First-principles data

Within DFT (PBEsol), pyrargyrite silver thioantimonite (at 0.5 GPa) is found to have a hole effective mass (harmonic mean over directions) of 0.497 m_0.
Within TPSS, ZrSiC<sub>2</sub> (P6<sub>3</sub>mc) is found to have a hole effective mass (harmonic mean over directions) of 0.244 m_0.
ordered Mg<sub>0.5</sub>Cd<sub>0.5</sub>WO<sub>4</sub> (P2) (on the lattice of MgZnW2O8) was studied in TPSS (remark: doubtful), where its hole effective mass (harmonic mean over directions) equals 1.558 m_0.
Within DFT (PBEsol), GaAl2As3 (Imm2) (-3.6% uniaxial strain along [100], other dimensions held) is found to have a hole effective mass (harmonic mean over directions) of 0.195 m_0, an E(ε) − E(0) of 13.19 meV per atom and a uniaxial stress (tension positive) of -5.225 GPa.
ScGa5N6 (Cm) was studied in DFT (PBEsol), where its hole effective mass (harmonic mean over directions) equals 1.240 m_0.
Within PBE+D3(BJ), Bi<sub>5</sub>AsSe<sub>3</sub>Te<sub>3</sub> (P3m1) (remark: doubtful: the gap is so narrow that the bands may be inverted) is found to have a hole effective mass (harmonic mean over directions) of 0.254 m_0.
Within DFT-LDA, Sn<sub>3</sub>SeO<sub>6</sub> (P-1) (+1.6% biaxial strain in the (001) plane, other dimensions held) (remark: doubtful) is found to have a hole effective mass (harmonic mean over directions) of 2.361 m_0.
PbAl<sub>2</sub>ZrO<sub>6</sub> (R32) was studied in vdW-DF-C09, where its hole effective mass (harmonic mean over directions) equals 1.260 m_0.
When unstrained GaP (zincblende, F-43m) is measured, the hole mass is 0.5 m_e (300 K). GaP (R-3m) (-0.8% biaxial strain in the (10-10) plane) was studied in mBJ, where its hole effective mass (harmonic mean over directions) equals 0.320 m_0.
rhombohedral potassium niobate (-0.5% uniaxial strain along [11-20]) was studied in DFT (PBE) (remark: doubtful), where its hole effective mass (harmonic mean over directions) equals 1.609 m_0.
Within LAK, Zr3SiO8 (P2/m) (on the lattice of Sn3SiO8) is found to have a hole effective mass (harmonic mean over directions) of 2.344 m_0.
Within DFT (PBE), Ga<sub>5</sub>AlP<sub>6</sub> (P3m1) (-0.5% uniaxial strain along [1-100]) is found to have a hole effective mass (harmonic mean over directions) of 0.268 m_0, an E(ε) − E(0) of 0.237 meV per atom and a uniaxial stress (tension positive) of -0.645 GPa.
Within DFT (PBEsol), cubic KCdF3 (Pm-3m) (remark: doubtful) is found to have a hole effective mass (harmonic mean over directions) of 0.923 m_0.
Sc<sub>2</sub>InN<sub>3</sub> (Immm) (-2.4% uniaxial strain along [100]) was studied in AM05, where its hole effective mass (harmonic mean over directions) equals 0.555 m_0.
Mg<sub>2</sub>ZnO<sub>3</sub> (P-3m1) (+1% biaxial strain in the (11-20) plane) was studied in DFT (PBEsol), where its hole effective mass (harmonic mean over directions) equals 1.058 m_0, its E(ε) − E(0) equals 1.908 meV per atom and its mean biaxial stress (tension positive) equals 3.475 GPa.
Within TPSS, KMgYN2 (P-4m2) (at 3 GPa) (remark: doubtful) is found to have a hole effective mass (harmonic mean over directions) of 2.563 m_0.
Zr2SbAs3S12 (Pm) was studied in r2SCAN meta-GGA (remark: doubtful), where its hole effective mass (harmonic mean over directions) equals 1.336 m_0.
Within SCAN, SnSi<sub>5</sub>C<sub>6</sub> (P3m1) is found to have a hole effective mass (harmonic mean over directions) of 0.596 m_0.
A-type Y2O3 (P-3m1) (+1% biaxial strain in the (0001) plane) was studied in DFT (PBEsol), where its hole effective mass (harmonic mean over directions) equals 0.883 m_0.
B<sub>5</sub>NP<sub>4</sub> (Cm) (-3% uniaxial strain along [010]) was studied in DFT (PBEsol), where its hole effective mass (harmonic mean over directions) equals 0.288 m_0, its E(ε) − E(0) equals 12.44 meV per atom and its uniaxial stress (tension positive) equals -13.03 GPa.
Within rev-vdW-DF2, Hf2SeSCl4 (P4/mmm) (remark: doubtful) is found to have a hole effective mass (harmonic mean over directions) of 0.325 m_0.
ordered Sc<sub>0.5</sub>Al<sub>0.5</sub>N (P4/mmm) (+3% shear strain between [100] and [001]) was studied in DFT (PBEsol), where its hole effective mass (harmonic mean over directions) equals 0.313 m_0, its E(ε) − E(0) equals 5.630 meV per atom and its shearing stress equals 6.066 GPa.
Zr2TiSiO8 (Cmmm) (-1% uniaxial strain along [100]) was studied in DFT (PBE) (remark: doubtful), where its hole effective mass (harmonic mean over directions) equals 2.020 m_0.
Within optB88-vdW, K2CuAs (Cmcm) is found to have a hole effective mass (harmonic mean over directions) of 2.037 m_0.